Q: What does PBEsol+DMFT give for Ru2CuAl3 (P4/mmm)?
A: The calculated band gap is 0.00 eV.